Crystal & Symmetry & System & Method & Result \\
\hline
bcc Ta & - & (110) surface plane, 20.9 Å slab & DFT-PBEsol & mean distance to the nearest neighbour 2.808 Å; distance between the film's outermost nuclei 18.39 Å; shortest distance between two atoms 2.764 Å \\
WS2 & P63/mmc & sheet, 1 layer & PBE+D3(BJ) & mean distance to the nearest neighbour 2.411 Å; height between the outermost atoms 3.153 Å; lattice constant a 3.159 Å \\
ordered InSb₃Se₃Te₂.₅S₀.₅ & - & freestanding sheet & DFT-PBEsol & mean distance to the nearest neighbour 2.805 Å; height between the outermost atoms 7.311 Å; lattice constant a 8.159 Å; lattice constant b 14.12 Å; mean distance from Te to its 3 nearest neighbours 3.055 Å; mean distance from S to its 3 nearest neighbours 2.649 Å \\
GeCSi₆ & Cm & (010) surface plane, 7.3 Å slab & DFT-r2SCAN & mean distance to the nearest neighbour 2.102 Å; distance between the film's outermost nuclei 6.458 Å; shortest distance between two atoms 1.798 Å \\
AlB2-type HfB2 & P6/mmm & (11-20) surface, 7.8 Å film & DFT-PBEsol & mean distance to the nearest neighbour 1.996 Å; distance between the film's outermost nuclei 6.385 Å; shortest distance between two atoms 1.733 Å \\
LuGaO₃ & R3c & (112̄0) surface plane, 8.1 Å slab & DFT-r2SCAN & mean distance to the nearest neighbour 1.935 Å; distance between the film's outermost nuclei 7.062 Å; shortest distance between two atoms 1.841 Å \\
BiSbSeTe2 & C2/m & sheet, 2 layers & PBE+D3(BJ) & mean distance to the nearest neighbour 2.988 Å; height between the outermost atoms 17.07 Å; mean spacing of the layers 9.914 Å \\
AlBP₂ & - & freestanding sheet & DFT-PBEsol & mean distance to the nearest neighbour 1.964 Å; height between the outermost atoms 0.000 Å; mean distance from B to its 3 nearest neighbours 1.911 Å; mean distance from Al to its 3 nearest neighbours 2.224 Å \\
TiHfCN & R3̄m & (112̄0) surface plane, 6.3 Å slab & DFT-PBEsol & mean distance to the nearest neighbour 2.043 Å; distance between the film's outermost nuclei 4.681 Å; shortest distance between two atoms 1.973 Å \\
TiW₂Se₃Te₃ & - & freestanding sheet & DFT-PBEsol & mean distance to the nearest neighbour 2.592 Å; height between the outermost atoms 3.424 Å; lattice constant a 5.979 Å; mean distance from Ti to its 6 nearest neighbours 2.646 Å; mean distance from W to its 6 nearest neighbours 2.623 Å \\
Mo2SeTe3 & P21/m & sheet, 2 layers & rev-vdW-DF2 & mean distance to the nearest neighbour 2.635 Å; height between the outermost atoms 10.61 Å; mean spacing of the layers 6.946 Å \\
ordered Cd₀.₂Hg₀.₈S & R3m & (112̄0) surface plane, 8.3 Å slab & DFT-PBEsol & mean distance to the nearest neighbour 2.470 Å; distance between the film's outermost nuclei 6.659 Å; shortest distance between two atoms 2.458 Å \\
ordered W₀.₂₅Mo₀.₇₅ & C2/m & (100) surface plane, 8.9 Å slab & DFT-r2SCAN & mean distance to the nearest neighbour 2.660 Å; distance between the film's outermost nuclei 6.586 Å; shortest distance between two atoms 2.640 Å \\
MoAg & P2₁/m & (010) surface plane, 12.3 Å slab & DFT-PBEsol & mean distance to the nearest neighbour 2.539 Å; distance between the film's outermost nuclei 10.49 Å; shortest distance between two atoms 2.325 Å \\
delta-Al₃Ni₂ & - & (0001) surface plane, 4.9 Å slab & DFT-PBE & mean distance to the nearest neighbour 2.445 Å; distance between the film's outermost nuclei 3.264 Å; shortest distance between two atoms 2.439 Å \\
thortveitite-type Sc₂Si₂O₇ & - & (110) surface plane, 15.2 Å slab & DFT-PBEsol & mean distance to the nearest neighbour 1.712 Å; distance between the film's outermost nuclei 14.34 Å; shortest distance between two atoms 1.617 Å \\
SnGe2SeTe2 & P3m1 & (11-20) surface, 4.2 Å film & DFT-PBE & mean distance to the nearest neighbour 2.729 Å; distance between the film's outermost nuclei 2.177 Å; shortest distance between two atoms 2.596 Å \\
Al2AsSb & R3m & (11-20) surface, 8.5 Å film & DFT-PBE & mean distance to the nearest neighbour 2.521 Å; distance between the film's outermost nuclei 7.297 Å; shortest distance between two atoms 2.456 Å \\
TaWMo & Fmm2 & (100) surface plane, 7.9 Å slab & DFT-PBEsol & mean distance to the nearest neighbour 2.606 Å; distance between the film's outermost nuclei 6.344 Å; shortest distance between two atoms 2.534 Å \\
CuSnO₂ & P4mm & freestanding sheet, 3-layer stack & rev-vdW-DF2 & mean distance to the nearest neighbour 2.021 Å; height between the outermost atoms 10.53 Å; mean spacing of the layers 4.485 Å \\
Ba₂S₃ & I4₁md & (110) surface plane, 8.3 Å slab & DFT-r2SCAN & mean distance to the nearest neighbour 2.653 Å; distance between the film's outermost nuclei 8.042 Å; shortest distance between two atoms 2.094 Å \\
ordered Mg₀.₂₅Cd₀.₂₅Zn₀.₅O & Amm2 & (010) surface plane, 4.0 Å slab & DFT-PBE & mean distance to the nearest neighbour 1.959 Å; distance between the film's outermost nuclei 2.829 Å; shortest distance between two atoms 1.935 Å \\
BaSbBr & Fdd2 & (010) surface plane, 7.7 Å slab & DFT-PBEsol & mean distance to the nearest neighbour 2.980 Å; distance between the film's outermost nuclei 4.958 Å; shortest distance between two atoms 2.732 Å \\
LiCoOSe & R3m & (112̄0) surface plane, 4.7 Å slab & DFT-PBEsol & mean distance to the nearest neighbour 1.962 Å; distance between the film's outermost nuclei 3.371 Å; shortest distance between two atoms 1.812 Å \\
face-centered cubic Tc & - & (001) surface plane, 7.7 Å slab & DFT-PBE & mean distance to the nearest neighbour 2.636 Å; distance between the film's outermost nuclei 5.587 Å; shortest distance between two atoms 2.636 Å \\
SrGaAl & - & (112̄0)-oriented film, ca. 11 Å thick, outermost aluminum exchanged for cadmium & DFT-PBEsol & mean distance to the nearest neighbour 2.821 Å; height between the outermost atoms 9.316 Å; distance from a replaced site to the nearest atom of the rest of the film 2.606 Å \\
CoCuSi₄ & R3̄m & (112̄0) surface plane, 5.8 Å slab & DFT-PBEsol & mean distance to the nearest neighbour 2.324 Å; distance between the film's outermost nuclei 4.029 Å; shortest distance between two atoms 2.261 Å \\
Mg4CdS5 & R3m & (11-20) surface, 4.1 Å film & DFT-PBE & mean distance to the nearest neighbour 2.384 Å; distance between the film's outermost nuclei 2.556 Å; shortest distance between two atoms 2.372 Å \\
ordered In₀.₈Al₀.₂As₀.₄Sb₀.₆ & R3m & (112̄0) surface plane, 9.0 Å slab & DFT-PBE & mean distance to the nearest neighbour 2.693 Å; distance between the film's outermost nuclei 7.764 Å; shortest distance between two atoms 2.655 Å \\
LiC & Immm & (010) surface plane, 7.2 Å slab & DFT-PBEsol & mean distance to the nearest neighbour 1.731 Å; distance between the film's outermost nuclei 5.928 Å; shortest distance between two atoms 1.259 Å \\
HfSnO₄ & Cmmm & (010) surface plane, 6.9 Å slab & DFT-PBE & mean distance to the nearest neighbour 2.013 Å; distance between the film's outermost nuclei 6.473 Å; shortest distance between two atoms 1.955 Å \\
ordered Ta₀.₅Nb₀.₅As₀.₅P₀.₅ & Imm2 & (010) surface plane, 5.1 Å slab & DFT-PBE & mean distance to the nearest neighbour 2.520 Å; distance between the film's outermost nuclei 3.417 Å; shortest distance between two atoms 2.463 Å \\